Ca6Hg5Tl [Immm] by r²SCAN+rVV10 => shear modulus 24 GPa, Young's modulus 61 GPa
InS2Tl3 [C2/m] by r²SCAN+rVV10 => shear modulus 9 GPa, Young's modulus 24 GPa
C2Nb2Ti [R-3m] by r²SCAN => shear modulus 141 GPa, Young's modulus 352 GPa
Br8Mg3Na2 [R-3m] by r²SCAN => shear modulus 10 GPa, Young's modulus 26 GPa
Pt3SnBi5 [P2/m] by r²SCAN => shear modulus 34 GPa, Young's modulus 90 GPa
Bi3La10Sn3 [P-62m] by r²SCAN+rVV10 => shear modulus 29 GPa, Young's modulus 72 GPa
Hf5OsSb2 [I4/mcm] by r²SCAN => shear modulus 58 GPa, Young's modulus 151 GPa
Y6Mg5Sn [Cmmm] by r²SCAN => shear modulus 29 GPa, Young's modulus 73 GPa
HoS2Tl [R-3m] by r²SCAN+rVV10 => shear modulus 31 GPa, Young's modulus 78 GPa
Li2Rh3B2 [Pbam] by r²SCAN => shear modulus 87 GPa, Young's modulus 223 GPa
CuNZr3 [Cmcm] by r²SCAN => shear modulus 74 GPa, Young's modulus 192 GPa
BFeW [Pnma] by r²SCAN => shear modulus 178 GPa, Young's modulus 441 GPa